Simulation summary

rev-vdW-DF2 gives Si₃H₈* dissociating to SiH₃SiHSiH₃* + H* on Co/Si-terminated CoSi(100) at 1.3 iPr-amd/nm² (1.56 nm² cell, iPr-amd: N,N'-diisopropylacetamidinate) (remark: not checked against measurements; an adsorbate has partly split; an adsorbed state may be short-lived; it may split as it lands) a reaction energy E_rxn, non-interacting separate adsorbates of 0.15 eV.
HSE06 hybrid DFT gives the Zr_Hf–Ba_Hf center in monoclinic HfO₂ (P2₁/c) (charge -1, spin 1/2, about C1 symmetry, nucleus: Hf with 7 O at 2.00 to 2.74 Å, 2.74 Å from the atom with the most spin) (remark: this charge is never the stable one; the isotropic part lacks core polarization) a ¹⁷⁷Hf Fermi contact hyperfine interaction of -15.5 MHz and a ¹⁷⁷Hf anisotropic hyperfine parameter b (A∥ = a + 2b) of 0.34 MHz.
DFT-LDA gives Sr-substituted polar orthorhombic HfO₂ with Sr on 6.25% of cation sites and 3.12% of the O sites vacant to compensate it ((001) epitaxial film, -2% biaxial strain, alloy modeled by one Hf₃₀Sr₂O₆₂ SQS, polarization reversal of 32 formula units along the lowest path found without constraints) (remark: not checked against measurements; the path passes a structure below both polar states) an energy barrier for polarization reversal of 14.2 meV per formula unit.
optB88-vdW//rev-vdW-DF2 gives iPr-dad adsorbed on Ni/Si-terminated NiSi(010) (axes b < a < c) (iPr-dad: 1,4-diisopropyl-1,4-diazabutadiene) (remark: the same calculation in rev-vdW-DF2 missed its lab check) a ΔE_ads (negative for stable adsorption) of -3.33 eV and a formation energy E_f with respect to gaseous CH₄, NH₃ and H₂ of 4.86 eV.
HSE06 hybrid DFT predicts that Ga on Si's site near the interface of SiO2 on the polar faces of Al0.25Ga0.75N (5.8 Å into the amorphous SiO2 from interface 2, the N face, (000-1), of Al0.25Ga0.75N against SiO2, at a site bonded to 4 O) (remark: one site in one model; a metastable level; includes a wider rearrangement of the stack; involves a charge at which the stack's own anions bond to each other; this method missed its lab check; includes rebonding) has a ΔQ (+1/0) of 17.1 amu^½ Å.
rev-vdW-DF2 predicts that the reaction Al(dmap)Cl* → Al(dmap)* + Cl* on Al-terminated Ni2Al3(10-11) (dmap: 1-dimethylamino-2-propoxide) (remark: this method missed its lab check; an earlier saddle may be higher) has an activation energy from the adsorbed reactant of 0.39 eV.
HSE06 on r2SCAN geometries gives an In atom (bonded to 5 O at 2.01 to 2.19 Å) in amorphous In-Ga-Zn oxide (In:Ga:Zn = 4:1:1) (defect-free, quenched sample 7) (remark: such values missed their lab check, which had only other elements; a learned potential made the glass) a QCC C_Q for In-115 of 306 MHz.
r2SCAN+rVV10 predicts that a surface N atom (bonded to 3 Al, and to Ru of the adsorbate; level with the adsorbate-free surface's top heavy atom; one of 2 alike) beside adsorbed RuCp2 (with a ligand detached from its metal) on clean AlN(101̄0) (adsorbate coverage of 1.08 per nm²) (remark: partly dissociated, with a bond stretched by over 18%) has a minimum bond distance r_min(N–Al) of 1.81 Å, a longest N–Al bond length of 1.88 Å and an interatomic distance of the N-Ru bond (substrate to adsorbate) of 2.30 Å.
r2SCAN with half a core hole predicts that an O atom (neighbours Zn at 1.93 Å (which has 4 O), Zn at 1.98 Å (4 O), Zn at 1.99 Å (3 O), Zn at 2.23 Å (4 O); 3.94 Å from the defect) at an O vacancy (charge +2; the missing O was bonded to 4 Zn; nearest metals Zn at 2.0 Å, Zn at 2.2 Å, Zn at 2.6 Å, Zn at 2.9 Å and Zn at 3.3 Å) in a-GaZnO (Ga:Zn = 1:5) (remark: such values missed their lab check; a learned potential made the glass) has a ΔE_onset (O K-edge XAS, relative to the same atom without the defect) of 0.35 eV and an O K-edge XAS centroid shift vs. the same atom in the defect-free structure of 0.41 eV.
HSE06 hybrid DFT predicts that the V_B–C_B center in c-BN (charge +1, spin 3/2, about Cs symmetry, nucleus: N with 1 C at 1.45 Å and 2 B at 1.56 Å, 2.82 Å from the atom with the most spin) has an isotropic hyperfine parameter A_iso of ¹⁴N of 18.5 MHz, a nitrogen-14 anisotropic hyperfine parameter (A∥ − a)/2 of 7.31 MHz, a ¹⁴N quadrupole coupling constant e²qQ/h of 2.38 MHz, a nuclear quadrupole coupling asymmetry η of 0.27, a spin density integrated over the atom's Voronoi cell of 0.395 electrons and a net s-electron spin within the atom's projector augmented-wave sphere of 0.024 electrons.
rev-vdW-DF2//r2SCAN+rVV10 gives the removal of one surface atom as GeBr4(g) on surface formed by adsorbing HBr on bare rutile GeO₂(110) at an areal density of 3.7 nm⁻² (cell area 1.07 nm²) (remark: not checked against measurements; an upper bound; sensitive to the slab's thickness) a lowest-energy removal cost among the sites examined, any ligands taken off the surface of 3.88 eV.
PBEsol on r2SCAN geometries gives a primary Mo recoil in MoS₂ (2H stacking, CN = 6 (S), 150-atom cell, 0 K, cell parameters from r2SCAN+rVV10, launched in the [0.69 0.31 -1 -0.51] direction, 31° off the nearest bond, miss distance 1.2 Å from the S atom 2.1 Å in front, one MD trajectory, 22.6 eV PKA) (remark: not checked against measurements) a trajectory's peak potential energy above that of the defect-free crystal of 16.37 eV.